* ordered Sn0.5Ge0.5Se (Pmn21, #31), -0.75% biaxial strain in the (010) plane: r2SCAN calculated band gap 0.4 eV
* NbV (Pm-3m, #221): rSCAN (remark: doubtful) largest spin moment on one atom 1.000 μB
* ordered PdGe0.5Si0.5 (Pmc21, #26), -3% biaxial strain in the (001) plane: PBEsol volume 15 Å³/atom
* W2S3Se (P3m1): PBE+D3(BJ) formation energy -0.9 eV/atom
* SnTiO4 (P-3m1, #164), on the lattice of GeTiO4: r2SCAN calculated smallest direct gap 4.332 eV
* ordered GaP0.6As0.4 (R3m, #160), -0.75% biaxial strain in the (0001) plane: vdW-DF2 volume 24 Å³/atom
* Hf2ZrNbN4 (Cmmm): r2SCAN formation energy -1.7 eV/atom
* SnSSe, free-standing 2D crystal: PBE (remark: doubtful) electron affinity 5.4 eV
* Sn7SSe3Te3 (Cm, #8): PET-OMat-S (machine-learned potential) formation energy -0.4 eV/atom
* ZrPCl (P3m1, #156): r2SCAN+rVV10 formation energy -1.4 eV/atom
* Sr2TiSnO6 (P4/mmm, #123): rigid-ion Morse (force field) volume 13 Å³/atom
* antiperovskite Lu3InN (Pm-3m): PBEsol density of states within about 0.2 eV of the Fermi level 0.348 states/eV per atom
* In4PAs3 (Cmm2), +3.6% biaxial strain in the (100) plane, other dimensions held: PET-OMAD-S+D3(BJ) (machine-learned potential) (remark: without LO-TO splitting) highest zone-center phonon 288 cm-1
* KLaTi2O6 (I-42m): PBE volume 12 Å³/atom
* Pb2TiTaO6 (P4/mmm), +1% uniaxial strain along [100]: PBE volume 13 Å³/atom
* Tl5RbCl5Br (Pmmm, #47), -2.4% biaxial strain in the (001) plane, other dimensions held: PBE mean distance to the nearest neighbour 3.223 Å, shortest distance from Rb to its first shell of neighbours 3.239 Å, longest distance from Rb to its first shell of neighbours 3.300 Å